Calculated properties

Crystal & Space group & Case & Method & Work function [eV] \\
\hline
LaMg2Si2 & P4/mmm & (110) surface & r²SCAN & 3.7 \\
LiSn3 & I4/mmm & (110) surface & r2SCAN+rVV10 & 3.9 \\
HfCu2Zn & Fm-3m & (110) face & r2SCAN+rVV10 & 4.3 \\
osmium diboride (OsB2) & P6_3/mmc & (21-30) face & r2SCAN+rVV10 & 5.3 \\
AcMg2Ga2 & P4/mmm & (110) surface & r²SCAN & 3.5 \\
inverse perovskite La3InO & - & (110) face & r2SCAN+rVV10 & 2.8 \\
CaCo2Si2 & I4/mmm & (103) face, spin polarization neglected & r2SCAN+rVV10 & 3.9 \\
Ce2SbTe & P4/mmm & (110) face & r2SCAN+rVV10 & 3.2 \\